Formula  Space group  System  Method  Remark  Result
second intermediate in the aqueous cleavage of the Si-O bond of SiF3-OSi(CH3)3 (a cluster model of a silylated oxide or low-k film) by acid hydrolysis with H3O⁺  -  3 further explicit waters, etchant at 1 mol/L, associative path; at this point: adduct  B3LYP-D4/C-PCM  -  silicon–oxygen separation along the bond to the leaving group 1.674 Å
AsNiPd  P-62m  r2SCAN structure  DFT-HSE06  -  Fermi velocity averaged over the Fermi surface 5.91 ×10⁵ m/s
Mo(110) with 0.9×10¹⁴ F/cm² on its terrace  -  etch step *MoF + *F → MoF2(g) (the Mo is an adatom, and takes F from the terrace), 1.12 nm² cell  rev-vdW-DF2//r²SCAN+rVV10  not checked against measurements  reaction energy excluding product desorption 0.38 eV; ΔE_reaction (product adsorbed, most stable form found) -0.32 eV
interstitial C near SiO2 on the (0001) and (000-1) faces of 4H-SiC  -  4.2 Å into the 4H-SiC from interface 1, the Si face, (0001), of 4H-SiC against SiO2, bonded to 1 C + 2 Si at charge +2, bonded to 1 C + 3 Si at charge -2  DFT-HSE06  one site in one model; a lower state of another sort isn't counted; this method missed its lab check  E_opt(+2 → +1) above E_V of 4H-SiC 1.25 eV; Franck-Condon shift in the final state of the +2 → +1 charge transition 0.51 eV; E_opt(+1 → +2) above E_V of 4H-SiC 0.25 eV; Franck-Condon shift in the final state of the +1 → +2 charge transition 0.48 eV; ΔQ between the relaxed geometries of charge states +2 and +1 0.9 amu^½ Å
surface reaction MoNF(ads) + H(ads) → MoN(ads) + HF(ads) on Mo/N-terminated β-Mo2N(001)  -  -  rev-vdW-DF2  this method missed its lab check; the saddle is only one stage's, and another may be higher; DFT didn't follow the whole path  activation barrier from reactants adsorbed at infinite separation 2.18 eV
HF attack on an InCl2(H2O)-SbH2 cluster representing InSb with In–Sb bond rupture in aqueous medium  -  3 further explicit waters, etchant at 1 mol/L, a path on which the metal first binds the new group  ωB97M-V/SMD//B3LYP-D4  this method missed its lab check; the metal has fewer neighbors than in many solids, so may react far more easily than its film; the metal may hold too few waters; ωB97M-V's barriers on metals are below measured ones  free energy of activation ΔG_act (25 °C, max. rise from reactants or any prior minimum) 100.6 kJ/mol; decadic logarithm of the Eyring–Polanyi rate per bond in s⁻¹ at 25 °C with etchant at 1 mol dm⁻³ -4.8
CH3N_ad → CH3_ad + N_ad on TiSi2(021) (C49 phase, Si termination, axes b > c > a)  -  -  rev-vdW-DF2  -  length of the breaking C-N bond in the transition state 2.07 Å; rigid-slab imaginary frequency at the first-order saddle point, given as a positive number 561 1/cm; q_ads(TS), net Bader charge -1.83 e; ZPE correction to the forward barrier -0.12 eV
NiCp2 adsorbed on Si(100)-(2×1), with one H on each dimer atom  -  coverage 0.85 per nm², intact  rev-vdW-DF2//r²SCAN+rVV10  not checked against measurements; at best metastable, as a reacted form is lower in r2SCAN+rVV10  adsorption energy (negative if bound) -0.48 eV